Within rev-vdW-DF2, an ordered monolayer of the phosphonic acid C10H6F17O3P (R-PO(OH)2 → RPO3H* + H*, R = 1H,1H,2H,2H-perfluorodecyl, H* on a surface anion) on bare monoclinic WO3(001) (3.69 molecules per nm², 2 per cell) (remark: not checked against measurements; protons moved, so the layer isn't quite the equation's product) is found to have a monolayer formation energy per molecule from the uncoated substrate and the vapor (negative values favorable) of -2.65 eV and an areal reaction energy ΔE/A (uncoated surface and gas as reference, ΔE < 0 favorable) of -9.8 eV/nm².

Within DFT-r2SCAN, B substituting for Si at the metastable form of the coincidence interface of C54 TiSi2(001) with N-terminated wurtzite AlN(000-1) (one solute atom per 0.79 nm², matched at 4:9 surface cells, rotated by 0.1°, AlN strained by 2.5% and 1.9%, with a the shortest axis and c the longest) (remark: not checked against measurements; an idealized interface, with no sites tried inside the AlN; the clean interface may be only metastable; the conductor would break within itself first) is found to have a free-surface segregation energy from a substitutional site in bulk TiSi2 (negative if bound), solute on the TiSi2 fracture surface of -1.50 eV.

the reaction SiH4* + Cl* → SiH3* + HCl* on Co/Si-terminated CoSi(100) was studied in rev-vdW-DF2 (remark: this method missed its lab check), where its reaction barrier referenced to the separately adsorbed reactants equals 0.66 eV.

a single interstitial Rh atom in a-InGaZnO4 (charge +2, mean over cells) was studied in DFT-r2SCAN (remark: a learned potential made the glass; charge or spin leaves the guest in some cells), where its Q_Bader(Rh) at the initial minimum of the migration path equals 1.22 e, its total magnetisation at the starting point of the migration path equals 1 μ_B, its nearest-neighbor distance of Rh in the initial state of migration equals 2.01 Å and its strain energy of the glass in the initial state of migration equals 4.71 eV.

A N interstitial defect (N_i) in baddeleyite (ZrO2) (charge +2, spin 1/2, about C1 symmetry, nucleus: Zr with 7 O at 2.04 to 2.46 Å, 3.3 Å from the atom with the most spin) was studied in DD-PBE0 on HSE06 geometries (remark: the isotropic part is numerically unsure by about 3 MHz; the isotropic part lacks core polarization), where its isotropic hyperfine parameter a for zirconium-91 equals -7.12 MHz.

the gas-phase ion-pair formation e⁻ + TiCl3(OPh) → TiCl2(OPh)⁺ + Cl⁻ + e⁻ was studied in B2GP-PLYP-D3(BJ)//ωB97X-D3(BJ) (remark: not checked against measurements; a ground state's spin is unsure), where its thermochemical onset at 0 K equals 8.40 eV.

Within r2SCAN+rVV10 on rescaled rev-vdW-DF2 geometries, Ga occupying a single Si vacancy 0.6 Å below the δ-Ni2Si(100) surface with Ni termination (axes b < a < c) (remark: the same calculation in rev-vdW-DF2 missed its lab check on pure metals; the clean slab may be magnetic) is found to have an E_subst for Ga replacing Si, with μ(Ga) = E(GaH3, gas) − (3/2)E(H2, gas) and μ(Si) = E(solid Si) per atom of -0.98 eV.

single Ag atom on free-standing monolayer 1H-MoS2 with a V_MoS6 vacancy complex (one Mo and its six S neighbours missing) was studied in rev-vdW-DF2 on r2SCAN+rVV10 geometries (remark: the same calculation in r2SCAN+rVV10 missed its lab check; the empty opening is metastable), where its binding energy at the most stable site, relative to the free atom (positive = bound) equals 4.41 eV and its energy relative to an adatom on the pristine sheet at its deepest site equals -3.70 eV.

Within rev-vdW-DF2, the reaction Mo(N(CH3)2)4* → Mo(N(CH3)2)3* + N(CH3)2* on Mo(110) precovered with 11.4 O per nm² (1.75 nm² cell) (remark: this method missed its lab check on clean surfaces' barriers; the layer has a lower arrangement that the search missed; the saddle has no imaginary mode on a rigid slab; the layer rearranges into a higher form than its reference, and a lower one may exist; getting through the layer probably has a higher barrier) is found to have a saddle-point energy with respect to the gaseous reactant of -1.93 eV.

Within r2SCAN+rVV10//rev-vdW-DF2, WCl2(ads) → WCl(ads) + Cl(ads) on Si-terminated tetragonal WSi2(112) (remark: this method puts whole depositions too far uphill) is found to have a ΔE_rxn (species adsorbed separately) of -0.39 eV.

Within DD-PBE0, oxygen interstitial defect in amorphous In-Ga-Zn oxide of metal composition In:Ga:Zn = 4:1:1 (at a site where it rests at charge 0 as a peroxide ion, with O bonded to Ga at 1.89 Å, In at 2.26 Å, and O bonded to Zn at 1.98 Å, In at 2.21 Å, Ga at 2.21 Å) (remark: a learned potential made the glass; not checked against measurements, and a related check on crystals missed; one site in one model; includes a lasting rearrangement of the glass) is found to have a (0/-2) level's depth below the conduction band minimum of 1.39 eV and a (0/-2) level relative to the valence band maximum of 1.73 eV.

Mn-doped, O-deficient tetragonal HfO2 (P42/nmc) with Mn on 6.25% of cation sites and compensating vacancies on 3.12% of O sites (stress-free, one quasi-random Hf30Mn2O62 cell) was studied in DFT (LDA) (remark: not checked against measurements; the tetragonal cell is distorted, and is tetragonal only on average), where its ε∞ (mean) equals 5.19.

A Hf atom (bonded to 6 O at 2.02 to 2.22 Å; 2.4 Å from the defect's centre; 1.5 Å into the monoclinic HfO2 from the interface) at an O vacancy (charge -1; spin moment 1 μB; 0.2 Å into the monoclinic HfO2 from the interface) in a stack of m-HfO2(001)/a-SiO2 heterostructure was studied in PBEsol ΔSCF on HSE06 geometries (remark: atoms' shifts narrowly missed their lab check; one small model of the interface; the mean of any spin-split line; the frozen core made Hf's shifts 21% too large in test molecules), where its defect-induced shift in the Hf 4f binding energy of the same atom equals -1.19 eV.

An In atom (bonded to 5 O at 2.05 to 2.31 Å) in reduced-density amorphous InGaZnO4 (ρ = 4.75 g cm⁻³) (defect-free, quenched sample 5) was studied in DFT-r2SCAN (remark: such values missed their lab check, which had only other elements; a learned potential made the glass), where its ¹¹⁵In nuclear quadrupole coupling constant (C_Q) equals -267 MHz and its ηQ equals 0.79.

Ag replacing Zn (Ag_Zn) in ZnO (net spin 1 μB at charge 0 and 0 μB at charge -1) was studied in HISS (remark: this method missed its lab check), where its (0/-1) level relative to the valence band maximum equals 1.50 eV and its (0/-1) level's depth below the conduction band minimum equals 1.97 eV. Measurements on ZnO (P63mc) find a defect level above the valence band of 200 meV, or 0.2 eV (for Ag, acceptor, approximate) and a defect level below the conduction band of 0.23 eV (for Ag, acceptor).

gaseous Y(OH) (name: hydroxoyttrium) was studied in ωB97M-V without VV10//ωB97X-D3(BJ), where its permanent electric dipole moment equals 0.36 D.

the first intermediate in the aqueous cleavage of the Si-O bond of Si(OSi(OH)3)(OH)2-OSi(OH)3 (a cluster model of SiO2) by HF2⁻ (3 further explicit waters, etchant at 1 mol/L, associative path; at this point: adduct) was studied in B3LYP-D4/C-PCM, where its distance between the central Si and the leaving O equals 1.725 Å, its new-bond length d(Si–F) equals 1.737 Å and its angle between the newly formed bond and the leaving-group bond equals 177 °.

Within PBEsol (partly with r2SCAN force constants) + T-matrix and Boltzmann transport, boron vacancies in c-BP (charge -3, no free-carrier scattering, 1e20 defects/cm³) (remark: the same calculation in r2SCAN missed its lab check on dopants that give free carriers; from a small supercell, whose images affect the defect strongly; a lower structure may have been missed; this charge state may not be the stable one) is found to have a mean phonon-defect scattering rate τ⁻¹ at a frequency of 1.5 THz of 0.20 ns⁻¹, a mean phonon-defect scattering rate τ⁻¹ at a frequency of 2 THz of 0.65 ns⁻¹, a mean phonon-defect scattering rate τ⁻¹ at a frequency of 3 THz of 3.7 ns⁻¹, a mean phonon-defect scattering rate τ⁻¹ at a frequency of 4 THz of 15 ns⁻¹, a mean phonon-defect scattering rate τ⁻¹ at a frequency of 6 THz of 240 ns⁻¹ and a mean phonon-defect scattering rate τ⁻¹ at a frequency of 8 THz of 170 ns⁻¹.

Within RPBE//rev-vdW-DF2, the reaction Ta((CH3)3CN)(N(CH3)2)3(NH2)* → Ta((CH3)3CN)(N(CH3)2)2(NH2)* + N(CH3)2* on N-terminated ε-TaN(10-11) is found to have a transition-state energy relative to the adsorbed reactant of 0.63 eV.

Within r2SCAN on HSE06 geometries, a vacancy–C defect pair (Va_Al–C_Al) in α-Al2O3 in R-3c (charge +3, spin 5/2, about C1 symmetry, nucleus: O with 4 Al at 1.86 to 2.08 Å, 2.43 Å from the atom with the most spin) is found to have an electric quadrupole interaction constant eQV_zz/h of O-17 of -1.42 MHz and a ∫(ρ↑ − ρ↓) dV over the atom's Voronoi cell of 0.182 electrons.

Within ωB97X-D3(BJ), gaseous Rh(O)H2 (name: dihydridooxorhodium) is found to have a harmonic frequency 1 of 6 (lowest to highest) of 462 cm^-1, a harmonic frequency 2 of 6 (lowest to highest) of 568 cm^-1, a harmonic frequency 3 of 6 (lowest to highest) of 719 cm^-1, a harmonic frequency 4 of 6 (lowest to highest) of 922 cm^-1, a harmonic frequency 5 of 6 (lowest to highest) of 2196 cm^-1 and a harmonic frequency 6 of 6 (lowest to highest) of 2239 cm^-1.

Within DFT-HSE06, Ba replacing In (Ba_In) in bixbyite In2O3 (on the 8a site with 6 O neighbours at a mean 2.18 Å) (remark: a lower state may be missing; the host's gap may be too narrow; not checked against measurements) is found to have a (+3/0) level relative to the valence band maximum of 0.55 eV, a (+3/0) level's depth below the conduction band minimum of 2.05 eV, a (0/-1) level relative to the valence band maximum of 0.75 eV and a (0/-1) level's depth below the conduction band minimum of 1.85 eV.

the gas-phase reaction TaCl4(NiPr2) → TaHCl4 + iPrN=CMe2 was studied in transition-state theory on ωB97M(2)//PBE0-D3(BJ) (remark: not checked against measurements; the saddle lies below the separated products), where its log10[k∞(200 °C)/s⁻¹] equals -7.7, its log10[k∞(300 °C)/s⁻¹] equals -4.1 and its log10[k∞(400 °C)/s⁻¹] equals -1.5.

Within B2GP-PLYP-D3(BJ)//ωB97X-D3(BJ), the gas-phase dissociation SnHEt3 → SnEt3 + H (remark: not checked against measurements) is found to have a BDE(0 K) of 3.13 eV.